formula	symmetry	case	method	result
trigonal Mg₆S₃Te₂Se(101̄0) surface	P31m, trigonal	19.2 Å thin film	GGA-PBE	average nearest-neighbour interatomic distance 2.511 Å; extent of the slab's atomic coordinates along the surface normal 18.12 Å; separation of the closest pair of atoms 2.373 Å
trigonal Ge₂P₂Te	P3̄m1, trigonal	atomically thin sheet, 1 ML	rSCAN	D(E) averaged from about 0.2 eV below to about 0.2 eV above EF 0.353 states/eV per atom
orthorhombic MnIrB₄	Pmm2, orthorhombic	-	PET-OMat-S (machine-learned potential)	Hill shear modulus 147.9 GPa; polycrystalline Young's modulus (Hill) 376.7 GPa; polycrystalline Poisson's ratio ν (Hill average) 0.273; polycrystalline P-wave velocity 7.116 km s⁻¹; transverse elastic wave velocity in the polycrystal 3.975 km s⁻¹; elastic Debye temperature θD 643.5 K
Hg2PBr	R3m	(11-20) surface, 8.6 Å film	GGA-PBE	CBM depth below vacuum 4.07 eV